First-principles data

Q: What does PBEsol on r2SCAN geometries give for Li migration by the vacancy mechanism in RuTi (Pm-3m) (on Ti's site, paired with a vacancy of Ti) (remark: the same calculation in r2SCAN missed its lab check; may not be converged with the cell's size; an upper bound)?
A: The activation energy of diffusion at a fixed vacancy concentration is 3.22 eV.

Q: What does RPBE on r2SCAN geometries give for vacancy-assisted Zr migration in Mo2C (Pbcn, no. 60) (substituting for Mo, with an Mo vacancy partner, cell setting a < c < b) (remark: the same calculation in r2SCAN missed its lab check)?
A: The activation energy of diffusion at a fixed vacancy concentration is 2.54 eV.

Q: What does DFT-r2SCAN give for vacancy-assisted Cu migration in Al3Ni2 (P-3m1, no. 164) (substituting for Ni, as a complex with a vacant Ni site) (remark: this method missed its lab check)?
A: The activation energy of diffusion at a fixed vacancy concentration is 2.82 eV.

Q: What does RPBE on r2SCAN geometries give for vacancy-assisted Au migration in Al2Pt (Fm-3m, no. 225) (substituting for Al, as a complex with a vacant Al site) (remark: the same calculation in r2SCAN missed its lab check; an upper bound)?
A: The activation energy of diffusion at a fixed vacancy concentration is 0.77 eV.

Task: estimate the DFT-r2SCAN result for Pt migration by the vacancy mechanism in RhAl (Pm-3m) (on Al's site, paired with a vacancy of Al) (remark: this method missed its lab check; an upper bound).
Answer: activation energy of diffusion at a fixed vacancy concentration 2.68 eV

Q: What does optB86b-vdW on r2SCAN geometries give for vacancy-assisted Nb migration in AlRu (Pm-3m, no. 221) (initial configuration Nb on Ru site plus V(Ru), ground-state pair has Nb shifted to the Al site) (remark: the same calculation in r2SCAN missed its lab check; an upper bound)?
A: The activation energy of diffusion at a fixed vacancy concentration is 2.14 eV.

Task: estimate the DFT-r2SCAN result for vacancy-assisted Ta migration in Ti2CN (I4_1/amd, no. 141) (ordered compound, not a random alloy, X_Ti–V_Ti pair (X = migrating atom)) (remark: this method missed its lab check).
Answer: activation energy of diffusion at a fixed vacancy concentration 4.67 eV

Task: estimate the DFT-r2SCAN result for vacancy-assisted Pt migration in Al3Ru2 (I4/mmm, no. 139) (substituting for Ru, as a complex with a vacant Ru site) (remark: this method missed its lab check; an upper bound).
Answer: activation energy of diffusion at a fixed vacancy concentration 3.23 eV